Relaxed structures from a DFT study of these cases, among others:
- a bilayer of ZrSSe (Se-Zr-S from the bottom) on ZrSe2 in AbC AbC stacking; sites lettered from the bottom, anions in capitals, strained to a common lattice
- a bilayer of ZrSSe (Se-Zr-S from the bottom) on ZrSe2 in AbC BcA stacking; sites lettered from the bottom, anions in capitals, strained to a common lattice
- a bilayer of ZrSSe (Se-Zr-S from the bottom) on ZrSe2 midway between AbC AbC and AbC BcA stacking; sites lettered from the bottom, anions in capitals, strained to a common lattice
- a bilayer of ZrSSe (Se-Zr-S from the bottom) on ZrSe2 in AbC CaB stacking; sites lettered from the bottom, anions in capitals, strained to a common lattice
- a bilayer of ZrSSe (Se-Zr-S from the bottom) on ZrSe2 sliding from AbC AbC to AbC BcA stacking; sites lettered from the bottom, anions in capitals, strained to a common lattice
- a bilayer of ZrSSe (Se-Zr-S from the bottom) on ZrSe2 with its upper layer shifted 1/6 of the cell's long diagonal from AbC CaB stacking; sites lettered from the bottom, anions in capitals, strained to a common lattice
- a bilayer of ZrSSe (Se-Zr-S from the bottom) on ZrSe2 with its upper layer shifted 5/12 of the cell's long diagonal from AbC CaB stacking; sites lettered from the bottom, anions in capitals, strained to a common lattice
- a bilayer of ZrSSe (Se-Zr-S from the bottom) on ZrSe2 with its upper layer shifted 7/12 of the cell's long diagonal from AbC CaB stacking; sites lettered from the bottom, anions in capitals, strained to a common lattice

They can include metastable forms, forms that only their symmetry keeps from distorting, and reference structures, such as a clean host or a free molecule. Many lattices were held, and may come from another functional.

A free-standing sheet (1 S, 3 Se and 2 Zr atoms), relaxed in r2SCAN+rVV10:
6
Lattice="3.2573 -1.8806 0 3.2573 1.8806 0 0 0 24" pbc="T T F"
Se 0 0 7.076
Zr 2.172 0 8.659
Se 4.343 0 10.24
Se 4.343 0 13.941
Zr 0 0 15.548
S 2.172 0 16.923

A free-standing sheet (1 S, 3 Se and 2 Zr atoms), relaxed in r2SCAN+rVV10 with the layers' lateral shift held:
6
Lattice="3.2573 -1.8806 0 3.2573 1.8806 0 0 0 24" pbc="T T F"
Se 0.001 0 7.206
Zr 2.175 0 8.788
Se 4.338 0 10.369
Se 5.434 0 13.812
Zr 1.081 0 15.419
S 3.257 0 16.794

A free-standing sheet (1 S, 3 Se and 2 Zr atoms), relaxed in r2SCAN+rVV10:
6
Lattice="3.2573 -1.8806 0 3.2573 1.8806 0 0 0 24" pbc="T T F"
Se 0 0 7.386
Zr 2.172 0 8.969
Se 4.343 0 10.552
Se 0 0 13.63
Zr 2.172 0 15.239
S 4.343 0 16.613

A free-standing sheet (1 S, 3 Se and 2 Zr atoms), relaxed in r2SCAN+rVV10 with the layers' lateral shift held:
6
Lattice="3.2573 -1.8806 0 3.2573 1.8806 0 0 0 24" pbc="T T F"
Se 6.513 0 7.349
Zr 2.171 0 8.932
Se 4.345 0 10.514
Se 0.54 0 13.667
Zr 2.716 0 15.276
S 4.887 0 16.65

A free-standing sheet (1 S, 3 Se and 2 Zr atoms), relaxed in r2SCAN+rVV10 with the layers' lateral shift held:
6
Lattice="3.2573 -1.8806 0 3.2573 1.8806 0 0 0 24" pbc="T T F"
Se 6.513 0 7.3
Zr 2.172 0 8.883
Se 4.344 0 10.465
Se 1.085 0 13.716
Zr 3.258 0 15.325
S 5.429 0 16.699

A free-standing sheet (1 S, 3 Se and 2 Zr atoms), relaxed in r2SCAN+rVV10 with the layers' lateral shift held:
6
Lattice="3.2573 -1.8806 0 3.2573 1.8806 0 0 0 24" pbc="T T F"
Se 0 0 7.292
Zr 2.172 0 8.874
Se 4.342 0 10.456
Se 1.629 0 13.725
Zr 3.799 0 15.334
S 5.972 0 16.708

A free-standing sheet (1 S, 3 Se and 2 Zr atoms), relaxed in r2SCAN+rVV10:
6
Lattice="3.2573 -1.8806 0 3.2573 1.8806 0 0 0 24" pbc="T T F"
Se 0 0 7.303
Zr 2.172 0 8.885
Se 4.343 0 10.467
Se 2.172 0 13.714
Zr 4.343 0 15.323
S 0 0 16.697

A free-standing sheet (1 S, 3 Se and 2 Zr atoms), relaxed in r2SCAN+rVV10 with the layers' lateral shift held:
6
Lattice="3.2573 -1.8806 0 3.2573 1.8806 0 0 0 24" pbc="T T F"
Se 0 0 7.188
Zr 2.168 0 8.771
Se 4.347 0 10.352
Se 3.253 0 13.829
Zr 5.433 0 15.437
S 1.086 0 16.811

A free-standing sheet (1 S, 3 Se and 2 Zr atoms), relaxed in rev-vdW-DF2:
6
Lattice="3.2386 -1.8698 0 3.2386 1.8698 0 0 0 24" pbc="T T F"
Se 0 0 7.094
Zr 2.159 0 8.699
Se 4.318 0 10.301
Se 4.318 0 13.886
Zr 0 0 15.519
S 2.159 0 16.906

A free-standing sheet (1 S, 3 Se and 2 Zr atoms), relaxed in rev-vdW-DF2 with the layers' lateral shift held:
6
Lattice="3.2386 -1.8698 0 3.2386 1.8698 0 0 0 24" pbc="T T F"
Se 0.001 0 7.218
Zr 2.163 0 8.823
Se 4.313 0 10.426
Se 5.403 0 13.762
Zr 1.074 0 15.395
S 3.238 0 16.782

A free-standing sheet (1 S, 3 Se and 2 Zr atoms), relaxed in rev-vdW-DF2:
6
Lattice="3.2386 -1.8698 0 3.2386 1.8698 0 0 0 24" pbc="T T F"
Se 0 0 7.402
Zr 2.159 0 9.007
Se 4.318 0 10.613
Se 0 0 13.575
Zr 2.159 0 15.211
S 4.318 0 16.597

A free-standing sheet (1 S, 3 Se and 2 Zr atoms), relaxed in rev-vdW-DF2 with the layers' lateral shift held:
6
Lattice="3.2386 -1.8698 0 3.2386 1.8698 0 0 0 24" pbc="T T F"
Se 6.475 0 7.362
Zr 2.159 0 8.966
Se 4.321 0 10.571
Se 0.537 0 13.616
Zr 2.7 0 15.252
S 4.859 0 16.638

A free-standing sheet (1 S, 3 Se and 2 Zr atoms), relaxed in rev-vdW-DF2 with the layers' lateral shift held:
6
Lattice="3.2386 -1.8698 0 3.2386 1.8698 0 0 0 24" pbc="T T F"
Se 6.476 0 7.308
Zr 2.159 0 8.912
Se 4.319 0 10.517
Se 1.079 0 13.671
Zr 3.239 0 15.306
S 5.398 0 16.692

A free-standing sheet (1 S, 3 Se and 2 Zr atoms), relaxed in rev-vdW-DF2 with the layers' lateral shift held:
6
Lattice="3.2386 -1.8698 0 3.2386 1.8698 0 0 0 24" pbc="T T F"
Se 0 0 7.294
Zr 2.16 0 8.898
Se 4.317 0 10.504
Se 1.62 0 13.684
Zr 3.778 0 15.32
S 5.937 0 16.705

A free-standing sheet (1 S, 3 Se and 2 Zr atoms), relaxed in rev-vdW-DF2:
6
Lattice="3.2386 -1.8698 0 3.2386 1.8698 0 0 0 24" pbc="T T F"
Se 0 0 7.304
Zr 2.159 0 8.907
Se 4.318 0 10.513
Se 2.159 0 13.674
Zr 4.318 0 15.311
S 0 0 16.696

A free-standing sheet (1 S, 3 Se and 2 Zr atoms), relaxed in rev-vdW-DF2 with the layers' lateral shift held:
6
Lattice="3.2386 -1.8698 0 3.2386 1.8698 0 0 0 24" pbc="T T F"
Se 0 0 7.197
Zr 2.155 0 8.802
Se 4.323 0 10.405
Se 3.234 0 13.783
Zr 5.402 0 15.417
S 1.08 0 16.803

A free-standing sheet (1 S, 3 Se and 2 Zr atoms), relaxed in optB86b-vdW:
6
Lattice="3.2342 -1.8673 0 3.2342 1.8673 0 0 0 24" pbc="T T F"
Se 0 0 7.089
Zr 2.156 0 8.696
Se 4.312 0 10.3
Se 4.312 0 13.887
Zr 0 0 15.522
S 2.156 0 16.911

A free-standing sheet (1 S, 3 Se and 2 Zr atoms), relaxed in optB86b-vdW with the layers' lateral shift held:
6
Lattice="3.2342 -1.8673 0 3.2342 1.8673 0 0 0 24" pbc="T T F"
Se 0.001 0 7.211
Zr 2.16 0 8.818
Se 4.307 0 10.423
Se 5.396 0 13.764
Zr 1.073 0 15.399
S 3.234 0 16.789

A free-standing sheet (1 S, 3 Se and 2 Zr atoms), relaxed in optB86b-vdW:
6
Lattice="3.2342 -1.8673 0 3.2342 1.8673 0 0 0 24" pbc="T T F"
Se 0 0 7.395
Zr 2.156 0 9.002
Se 4.312 0 10.609
Se 0 0 13.579
Zr 2.156 0 15.216
S 4.312 0 16.605

A free-standing sheet (1 S, 3 Se and 2 Zr atoms), relaxed in optB86b-vdW with the layers' lateral shift held:
6
Lattice="3.2342 -1.8673 0 3.2342 1.8673 0 0 0 24" pbc="T T F"
Se 6.467 0 7.354
Zr 2.156 0 8.961
Se 4.315 0 10.568
Se 0.537 0 13.619
Zr 2.696 0 15.256
S 4.853 0 16.645

A free-standing sheet (1 S, 3 Se and 2 Zr atoms), relaxed in optB86b-vdW with the layers' lateral shift held:
6
Lattice="3.2342 -1.8673 0 3.2342 1.8673 0 0 0 24" pbc="T T F"
Se 6.467 0 7.3
Zr 2.156 0 8.907
Se 4.313 0 10.514
Se 1.077 0 13.674
Zr 3.234 0 15.311
S 5.391 0 16.699

A free-standing sheet (1 S, 3 Se and 2 Zr atoms), relaxed in optB86b-vdW with the layers' lateral shift held:
6
Lattice="3.2342 -1.8673 0 3.2342 1.8673 0 0 0 24" pbc="T T F"
Se 0 0 7.287
Zr 2.157 0 8.894
Se 4.312 0 10.501
Se 1.618 0 13.686
Zr 3.772 0 15.324
S 5.929 0 16.712

A free-standing sheet (1 S, 3 Se and 2 Zr atoms), relaxed in optB86b-vdW:
6
Lattice="3.2342 -1.8673 0 3.2342 1.8673 0 0 0 24" pbc="T T F"
Se 0 0 7.297
Zr 2.156 0 8.903
Se 4.312 0 10.51
Se 2.156 0 13.677
Zr 4.312 0 15.315
S 0 0 16.703

A free-standing sheet (1 S, 3 Se and 2 Zr atoms), relaxed in optB86b-vdW with the layers' lateral shift held:
6
Lattice="3.2342 -1.8673 0 3.2342 1.8673 0 0 0 24" pbc="T T F"
Se 0 0 7.191
Zr 2.152 0 8.798
Se 4.317 0 10.403
Se 3.229 0 13.784
Zr 5.395 0 15.42
S 1.078 0 16.809

A free-standing sheet (1 S, 3 Se and 2 Zr atoms), relaxed in LDA:
6
Lattice="3.189 -1.8412 0 3.189 1.8412 0 0 0 24" pbc="T T F"
Se 0 0 7.189
Zr 2.126 0 8.778
Se 4.252 0 10.365
Se 4.252 0 13.817
Zr 0 0 15.435
S 2.126 0 16.81

A free-standing sheet (1 S, 3 Se and 2 Zr atoms), relaxed in LDA with the layers' lateral shift held:
6
Lattice="3.189 -1.8412 0 3.189 1.8412 0 0 0 24" pbc="T T F"
Se 0.001 0 7.317
Zr 2.129 0 8.906
Se 4.249 0 10.494
Se 5.319 0 13.688
Zr 1.059 0 15.307
S 3.189 0 16.682

A free-standing sheet (1 S, 3 Se and 2 Zr atoms), relaxed in LDA:
6
Lattice="3.189 -1.8412 0 3.189 1.8412 0 0 0 24" pbc="T T F"
Se 0 0 7.514
Zr 2.126 0 9.102
Se 4.252 0 10.695
Se 0 0 13.487
Zr 2.126 0 15.111
S 4.252 0 16.486

A free-standing sheet (1 S, 3 Se and 2 Zr atoms), relaxed in LDA with the layers' lateral shift held:
6
Lattice="3.189 -1.8412 0 3.189 1.8412 0 0 0 24" pbc="T T F"
Se 6.376 0 7.471
Zr 2.126 0 9.059
Se 4.254 0 10.651
Se 0.529 0 13.531
Zr 2.658 0 15.154
S 4.785 0 16.529

A free-standing sheet (1 S, 3 Se and 2 Zr atoms), relaxed in LDA with the layers' lateral shift held:
6
Lattice="3.189 -1.8412 0 3.189 1.8412 0 0 0 24" pbc="T T F"
Se 6.376 0 7.409
Zr 2.127 0 8.997
Se 4.253 0 10.588
Se 1.062 0 13.594
Zr 3.189 0 15.216
S 5.316 0 16.59

A free-standing sheet (1 S, 3 Se and 2 Zr atoms), relaxed in LDA with the layers' lateral shift held:
6
Lattice="3.189 -1.8412 0 3.189 1.8412 0 0 0 24" pbc="T T F"
Se 6.377 0 7.387
Zr 2.127 0 8.974
Se 4.252 0 10.565
Se 1.595 0 13.617
Zr 3.72 0 15.239
S 5.847 0 16.612

A free-standing sheet (1 S, 3 Se and 2 Zr atoms), relaxed in LDA:
6
Lattice="3.189 -1.8412 0 3.189 1.8412 0 0 0 24" pbc="T T F"
Se 0 0 7.392
Zr 2.126 0 8.979
Se 4.252 0 10.571
Se 2.126 0 13.611
Zr 4.252 0 15.234
S 0 0 16.607

A free-standing sheet (1 S, 3 Se and 2 Zr atoms), relaxed in LDA with the layers' lateral shift held:
6
Lattice="3.189 -1.8412 0 3.189 1.8412 0 0 0 24" pbc="T T F"
Se 0.001 0 7.288
Zr 2.123 0 8.876
Se 4.254 0 10.465
Se 3.187 0 13.717
Zr 5.318 0 15.337
S 1.062 0 16.712

A free-standing sheet (1 S, 3 Se and 2 Zr atoms), relaxed in r2SCAN+rVV10 with the layers' lateral shift held:
6
Lattice="3.2573 -1.8806 0 3.2573 1.8806 0 0 0 24" pbc="T T F"
Se 3.257 1.878 7.26
Zr 2.172 -0.002 8.843
Se 4.343 0.004 10.424
Se 1.085 0.466 13.758
Zr 3.258 0.472 15.366
S 5.429 0.472 16.74
